First-principles data

DD-r²SCAN predicts that Be on Ga's site next to interstitial Li in wurtzite GaN [P63mc] (in its lowest form at each charge) (remark: not checked against measurements) has a lowest principal elastic dipole moment at charge 0 (positive sign: defect expands the lattice) of -5.6 eV, a second-largest principal component of the elastic dipole tensor for charge state 0 (positive if the defect expands the lattice) of -3.7 eV and a largest principal value of the elastic dipole tensor in charge state 0 (positive for lattice expansion) of -1.9 eV.
DFT-HSE06 gives the complex formed by La incorporated on the Hf sublattice and S incorporated on the O sublattice in monoclinic hafnium dioxide (in its lowest form at each charge) (remark: not checked against measurements) a min eig(Pij), elastic dipole tensor, q = +1, EF − E_VBM = 0 (positive for expansion) of 16.8 eV, an intermediate principal component of the defect elastic dipole in charge state +1, Fermi energy at the valence-band maximum, positive for a defect that expands the host of 31.6 eV and a maximum principal elastic dipole, charge +1, EF − E_VBM = 0 (positive for expansion) of 37.1 eV.
DFT-HSE06 gives the complex formed by Sr incorporated on the Hf sublattice and Sr incorporated on the Hf sublattice in hafnium zirconate [Pc, No. 7] (an ordered alloy, in its lowest form at each charge) (remark: not checked against measurements) a min eig(Pij), elastic dipole tensor, q = -2, EF − E_VBM = 0 (positive for expansion) of 29.2 eV, an intermediate principal component of the defect elastic dipole in charge state -2, Fermi energy at the valence-band maximum, positive for a defect that expands the host of 39.1 eV and a maximum principal elastic dipole, charge -2, EF − E_VBM = 0 (positive for expansion) of 43.1 eV.
DFT-r2SCAN gives the complex formed by Al incorporated on the Si sublattice and F in an interstitial position in 4H-carborundum [P6_3mc, No. 186] (in its lowest form at each charge) (remark: not checked against measurements) a lowest principal elastic dipole moment at charge 0 (positive sign: defect expands the lattice) of 11.7 eV, a second-largest principal component of the elastic dipole tensor for charge state 0 (positive if the defect expands the lattice) of 12.3 eV and a largest principal value of the elastic dipole tensor in charge state 0 (positive for lattice expansion) of 30.1 eV.
DFT-HSE06 predicts that the complex formed by Cl incorporated on the O sublattice and a missing O atom in tetragonal germanium oxide (in the lowest form on its migration path) (remark: not checked against measurements) has a min eig(Pij), elastic dipole tensor, q = +1, EF − E_VBM = 0 (positive for expansion) of -2.6 eV, an intermediate principal component of the defect elastic dipole in charge state +1, Fermi energy at the valence-band maximum, positive for a defect that expands the host of 13.2 eV and a maximum principal elastic dipole, charge +1, EF − E_VBM = 0 (positive for expansion) of 20.8 eV.
DFT-r2SCAN gives Li on Ga's site next to Zr on Ga's site in beta-Ga2O3 [C2/m] (in its lowest form at each charge) (remark: not checked against measurements) a min eig(Pij), elastic dipole tensor, q = -1, EF − E_VBM = 0 (positive for expansion) of 11.4 eV, an intermediate principal component of the defect elastic dipole in charge state -1, Fermi energy at the valence-band maximum, positive for a defect that expands the host of 12.1 eV and a maximum principal elastic dipole, charge -1, EF − E_VBM = 0 (positive for expansion) of 13.5 eV.
DD-r²SCAN gives Rh incorporated on the Ga sublattice in gallium monoarsenide (in its lowest form at each charge) (remark: the spin is unsure) a lowest principal elastic dipole moment at charge 0 (positive sign: defect expands the lattice) of -4.7 eV, a second-largest principal component of the elastic dipole tensor for charge state 0 (positive if the defect expands the lattice) of 0.7 eV and a largest principal value of the elastic dipole tensor in charge state 0 (positive for lattice expansion) of 0.7 eV.
DFT-HSE06 gives the complex formed by Al incorporated on the Zn sublattice and a missing S atom in zinc blende ZnS [F-43m, No. 216] (in its lowest form at each charge) (remark: not checked against measurements) a min eig(Pij), elastic dipole tensor, q = -1, EF − E_VBM = 0 (positive for expansion) of -11.8 eV, an intermediate principal component of the defect elastic dipole in charge state -1, Fermi energy at the valence-band maximum, positive for a defect that expands the host of -11.1 eV and a maximum principal elastic dipole, charge -1, EF − E_VBM = 0 (positive for expansion) of -2.1 eV.
DD-r²SCAN predicts that the complex formed by Al incorporated on the Si sublattice and Al incorporated on the Si sublattice in β-trisilicon tetranitride [P6_3/m, No. 176] (in its lowest form at each charge) (remark: the pair may not be bound; not checked against measurements) has a min eig(Pij), elastic dipole tensor, q = -2, EF − E_VBM = 0 (positive for expansion) of 12.7 eV, an intermediate principal component of the defect elastic dipole in charge state -2, Fermi energy at the valence-band maximum, positive for a defect that expands the host of 15.3 eV and a maximum principal elastic dipole, charge -2, EF − E_VBM = 0 (positive for expansion) of 20.2 eV.
DD-r²SCAN gives the complex formed by Se at a substitutional site and Cl in an interstitial position in elemental silicon (in its lowest form at each charge) a min eig(Pij), elastic dipole tensor, q = +1, EF − E_VBM = 0 (positive for expansion) of 4.3 eV, an intermediate principal component of the defect elastic dipole in charge state +1, Fermi energy at the valence-band maximum, positive for a defect that expands the host of 6.0 eV and a maximum principal elastic dipole, charge +1, EF − E_VBM = 0 (positive for expansion) of 33.8 eV.
DFT-HSE06 gives the complex formed by Ga incorporated on the Al sublattice and a missing O atom in θ-aluminium oxide (in its lowest form at each charge) (remark: the supercell may bias an open shell's anisotropy; not checked against measurements) a min eig(Pij), elastic dipole tensor, q = -1, EF − E_VBM = 0 (positive for expansion) of -3.1 eV, an intermediate principal component of the defect elastic dipole in charge state -1, Fermi energy at the valence-band maximum, positive for a defect that expands the host of 5.6 eV and a maximum principal elastic dipole, charge -1, EF − E_VBM = 0 (positive for expansion) of 8.2 eV.
DFT-HSE06 predicts that Ta on Zr's site next to a vacancy of O in monoclinic ZrO2 [P21/c] (in its lowest form at each charge) (remark: not checked against measurements) has a min eig(Pij), elastic dipole tensor, q = +1, EF − E_VBM = 0 (positive for expansion) of -8.1 eV, an intermediate principal component of the defect elastic dipole in charge state +1, Fermi energy at the valence-band maximum, positive for a defect that expands the host of -6.1 eV and a maximum principal elastic dipole, charge +1, EF − E_VBM = 0 (positive for expansion) of -3.3 eV.
DD-r²SCAN predicts that the complex formed by Al incorporated on the Si sublattice and Al incorporated on the Si sublattice in hafnon (hafnium(IV) silicate) (in its lowest form at each charge) (remark: the pair may not be bound; not checked against measurements) has a min eig(Pij), elastic dipole tensor, q = -2, EF − E_VBM = 0 (positive for expansion) of 12.8 eV, an intermediate principal component of the defect elastic dipole in charge state -2, Fermi energy at the valence-band maximum, positive for a defect that expands the host of 12.9 eV and a maximum principal elastic dipole, charge -2, EF − E_VBM = 0 (positive for expansion) of 28.1 eV.
DFT-HSE06 gives Al on Sn's site next to Sb on Sn's site in rutile SnO2 [P42/mnm] (in its lowest form at each charge) (remark: not checked against measurements) a lowest principal elastic dipole moment at charge 0 (positive sign: defect expands the lattice) of -18.8 eV, a second-largest principal component of the elastic dipole tensor for charge state 0 (positive if the defect expands the lattice) of -14.4 eV and a largest principal value of the elastic dipole tensor in charge state 0 (positive for lattice expansion) of -10.8 eV.
DFT-r2SCAN predicts that the complex formed by W incorporated on the Ta sublattice and a missing Ta atom in theta-tantalum(III) nitride [P-6m2, No. 187] (in the lowest form on its migration path) (remark: a rival form or path lies close; not checked against measurements) has a lowest principal value of the force dipole tensor (positive when it dilates the crystal) of -22.9 eV, a median of the three elastic dipole tensor eigenvalues (positive when the crystal tends to expand) of -7.5 eV and a highest principal component of the elastic dipole tensor, P_max (positive for expansion of the host) of -6.6 eV.
DFT-r2SCAN gives the complex formed by Ca incorporated on the Al sublattice and Si incorporated on the Al sublattice in aluminium nitride (in its lowest form at each charge) (remark: not checked against measurements) a min eig(Pij), elastic dipole tensor, q = +1, EF − E_VBM = 0 (positive for expansion) of 7.5 eV, an intermediate principal component of the defect elastic dipole in charge state +1, Fermi energy at the valence-band maximum, positive for a defect that expands the host of 11.0 eV and a maximum principal elastic dipole, charge +1, EF − E_VBM = 0 (positive for expansion) of 14.4 eV.